transition-state theory on r2SCAN+rVV10 (no better than guessing on published processes) run on clean TiN(100) vs. a-SiO2 with 4.1 OH/nm², initial uptake of trimethylindium with no inhibitor, precursor at 10 Pa (remark: this method missed its lab check on sticking probabilities; first steps on ideal surfaces, not a film's selectivity; one patch of a glass that a learned potential made; the limits are for a further step that takes 1 s or no time; the slab has a lower form; this approach missed its lab check on selectivity) finished: lower limit of log10 of the uptake rate on TiN(100) over that on SiO2 at 150 °C = -4.1, lower limit of log10 of the uptake rate on TiN(100) over that on SiO2 at 250 °C = -6.8, lower limit of log10 of the uptake rate on TiN(100) over that on SiO2 at 350 °C = -7.6, upper limit of the common logarithm of the ratio of the uptake rate on the (100) surface of TiN to that on SiO2 at 150 °C = 0.0, upper limit of the common logarithm of the ratio of the uptake rate on the (100) surface of TiN to that on SiO2 at 250 °C = 0.1, upper limit of the common logarithm of the ratio of the uptake rate on the (100) surface of TiN to that on SiO2 at 350 °C = 0.4